DFT results

tetragonal NiIr2 (I4/mmm, No. 139), (001)-oriented surface, 10.8 Å film; r²SCAN; mean nearest-neighbour distance: 2.564 Å; slab thickness between the outermost nuclei: 8.810 Å; minimum distance between any two atoms: 2.539 Å
orthorhombic Pd3Co4 (Immm, No. 71), (100)-oriented surface, 6.5 Å film; GGA-PBEsol; mean nearest-neighbour distance: 2.445 Å; slab thickness between the outermost nuclei: 5.438 Å; minimum distance between any two atoms: 2.333 Å
orthorhombic SbAsTe3 (Pnma, No. 62), atomically thin sheet, 3 layers; HSE06+D3; mean nearest-neighbour distance: 2.800 Å; separation of the outermost nuclei along the surface normal: 21.36 Å; average interlayer distance d: 7.476 Å
monoclinic In4Au5Co (Cm, No. 8), (010)-oriented surface, 8.8 Å film; GGA-PBEsol; mean nearest-neighbour distance: 2.667 Å; slab thickness between the outermost nuclei: 7.175 Å; minimum distance between any two atoms: 2.566 Å
tetragonal RuMnSe2 (P-4m2, No. 115), atomically thin sheet, 4 layers; rVV10; mean nearest-neighbour distance: 2.468 Å; separation of the outermost nuclei along the surface normal: 20.23 Å; average interlayer distance d: 5.700 Å
PtIr2, thin (010)-oriented layer, about 12 Å thick, with Cu for the outermost Ir; GGA-PBEsol; mean nearest-neighbour distance: 2.648 Å; separation of the outermost nuclei along the surface normal: 9.457 Å; distance from a substituent to the closest unsubstituted atom of the slab: 2.612 Å
MgZn3Se3Te (P3m1), (11-20) surface, 4.1 Å film; HSE; mean nearest-neighbour distance: 2.427 Å; slab thickness between the outermost nuclei: 2.785 Å; minimum distance between any two atoms: 2.386 Å
monoclinic Zr4N5 (C2/m, No. 12), (001)-oriented surface, 13.6 Å film; r²SCAN; mean nearest-neighbour distance: 2.121 Å; slab thickness between the outermost nuclei: 11.82 Å; minimum distance between any two atoms: 2.050 Å
trigonal Rh2MoTi3 (P-3m1, No. 164), (10-10)-oriented surface, 11.3 Å film; r²SCAN; mean nearest-neighbour distance: 2.537 Å; slab thickness between the outermost nuclei: 10.01 Å; minimum distance between any two atoms: 2.306 Å
tetragonal BiTb2O2 (I4/mmm, No. 139), (101)-oriented surface, 3.7 Å film; GGA-PBEsol; mean nearest-neighbour distance: 2.330 Å; slab thickness between the outermost nuclei: 2.032 Å; minimum distance between any two atoms: 2.123 Å
monoclinic GaSn2CuO4 (C2/m, No. 12), (100)-oriented surface, 5.6 Å film; HSE; mean nearest-neighbour distance: 1.939 Å; slab thickness between the outermost nuclei: 5.053 Å; minimum distance between any two atoms: 1.856 Å
tetragonal TiHfGe (I4/mmm, No. 139), (001)-oriented surface, 7.4 Å film; r²SCAN; mean nearest-neighbour distance: 2.697 Å; slab thickness between the outermost nuclei: 4.890 Å; minimum distance between any two atoms: 2.673 Å